Computed values

| formula | method | spin moment at the Sc site [Bohr magnetons] | spin moment at the Co site [Bohr magnetons] |
|---|---|---|---|
| C15 ScCo<sub>2</sub> | r2SCAN meta-GGA | 0.43 | 1.53 |